Simulation summary

DFT (PBEsol) run on GeHf2O6 [C222], at 2 GPa finished: longest O–neighbour distance in the first coordination sphere = 1.922 Å, relative volume change = -2.431 %
DFT (PBE) run on Li5TaO5 [C2/m], +0.75% uniaxial strain along [100] finished: longest O–neighbour distance in the first coordination sphere = 2.148 Å, average transverse strain = -0.124 %
DFT (PBE) run on ordered Sn0.5Si0.5O2 [Pmn21], -0.5% biaxial strain in the (001) plane finished: longest O–neighbour distance in the first coordination sphere = 2.108 Å, ε_⊥ (normal to the (001) plane) = 0.530 %
DFT (PBE) run on HfZr3O8 [Pmm2], +1% biaxial strain in the (010) plane finished: longest O–neighbour distance in the first coordination sphere = 2.085 Å, ε_⊥ (normal to the (010) plane) = -0.785 %
DFT (PBEsol) run on LiMnPO4 (lithium manganese(II) phosphate) [Pnma] (remark: not the ground state) finished: longest O–neighbour distance in the first coordination sphere = 1.566 Å
DFT (PBE) run on SnHfSrPbO6 [Pmmm], at 9 GPa finished: longest O–neighbour distance in the first coordination sphere = 2.042 Å, relative volume change = -5.079 %
DFT (PBEsol) run on titanium vanadium oxide TiVO4 [Pmn21] finished: longest O–neighbour distance in the first coordination sphere = 1.950 Å
DFT (PBE) run on tantalum vanadium oxide TaVO5 [Pmn21], +0.8% biaxial strain in the (010) plane finished: longest O–neighbour distance in the first coordination sphere = 2.137 Å, ε_⊥ (normal to the (010) plane) = -0.805 %